{"formula": "HfZr2Ti2N5", "sg": "I4/mmm", "xc": "PET-MAD-S 1.6 (machine-learned potential)", "formation enthalpy [eV per atom]": -1.93}
{"formula": "ZrPtSi2 (010)", "sg": "Pmc2_1", "case": "20.8 Å thick film", "xc": "DFT (PBEsol)", "DOS within ~0.2 eV of EF [states/eV per atom]": 0.608}